Simulation summary

* the reaction BO* → B* + O* on Mo(110): rev-vdW-DF2 stretched B-O bond length in the TS geometry (bond breaking) 1.95 angstrom, absolute value of the transition-state imaginary frequency, frozen slab 424 cm^-1, q_Bader(ads) at the TS -1.41 e, ΔE_ZPE‡ for the forward reaction -0.05 eV
* ditantalum silicide (Ta2Si) [I4/mcm], 0.2 at.% excess Ta: RPBE + transition-state theory with r2SCAN vibrations (remark: the same calculation in r2SCAN missed its lab check on diffusion in compounds; a lower path may exist) Ea of Si net-transport diffusivity (not tracer) at 300 °C, ⊥ c 5.11 eV, common logarithm of the basal-plane net-transport diffusivity (not the tracer value) of silicon in cm²/s at 100 °C -69.4, common logarithm of the basal-plane net-transport diffusivity (not the tracer value) of silicon in cm²/s at 300 °C -45.2, common logarithm of the basal-plane net-transport diffusivity (not the tracer value) of silicon in cm²/s at 400 °C -38.6
* SiH3F on the Si-terminated (110) surface of Mo5Si3: r2SCAN+rVV10//rev-vdW-DF2 (remark: the same calculation in rev-vdW-DF2 missed its lab check on binding energies) ΔG_ads (harmonic approximation, 200 °C, 10 Pa) -0.21 eV, ΔG_ads (harmonic approximation, 300 °C, 10 Pa) 0.04 eV, ΔG_ads (harmonic approximation, 400 °C, 10 Pa) 0.28 eV
* cubic BAs [F-43m], interstitial Cu, charge +1, no free-carrier scattering: HSE06 (partly with r2SCAN force constants) + T-matrix and Boltzmann transport (remark: the same calculation in r2SCAN missed its lab check on dopants that give free carriers) κ_lat(300 K) at a defect concentration of 1×10¹⁷ cm⁻³ 1590 W/(m K), lattice component of the thermal conductivity at 300 K with 1 × 10¹⁸ defects per cm³ 1330 W/(m K), lattice thermal conductivity at 300 K for a defect concentration of 1 × 10¹⁹ cm⁻³ 590 W/(m K), κL at 300 K with 1 × 10²⁰ defects/cm³ 160 W/(m K), kL (300 K, defect conc. 1e21 cm⁻³) 57.8 W/(m K)
* nickel–zirconium neutral-atom pair in isolation, lowest electronic state found, positive if the Zr end is positive: scalar-relativistic r2SCAN dipole moment at a separation of 2 Å 1.93 D
* gas-phase reaction TiCl4(NCMe) → TiCl4 + MeCN, NCMe: acetonitrile: PBE0-D3(BJ) (remark: not checked against measurements) bond dissociation enthalpy, ΔH_298 35.0 kJ mol⁻¹, ΔS of reaction at T = 298 K and p = 1 bar 136 J/(mol K)
* amorphous SiO2 (4.1 OH/nm²), etch step (*O)2SiF(OH) + HF(g) + H2O(g) → (*O)SiF2(OH) + *OH + H2O(g) (HF breaking the Si-O back bond, with H2O as the proton's relay), at a site where one Si atom starts bonded to F at 1.59, O at 1.59, O at 1.61, O at 1.63 Å, 1.45 nm² cell: r2SCAN+rVV10 (remark: one patch of a glass that a learned potential made; one site of one small amorphous model; the reference surface relaxed to a lower form; the surface is metastable, as it has a lower form) zero-point correction to the activation barrier (from an intermediate) -0.04 eV, ΔZPE of the transition state relative to the separated reactants 0.19 eV, zero-point-energy correction to the reactant co-adsorption energy before reaction 0.19 eV, difference in zero-point vibrational energy between the separated products and the separated reactants 0.08 eV
* phosphorus-doped oxide (PSG) with 1 P per 8 Si (Si32P4O74 cell), one H2 molecule, at one cell's lowest site, centred 3.06 Å from the nearest atom of the undisturbed glass, closest contact H to O 2.70 Å: rev-vdW-DF2 on r2SCAN+rVV10 geometries (remark: not checked against measurements; the glass is a bond-switching model) binding energy of the dissolved species in the host (free gas as zero, negative if bound) -0.14 eV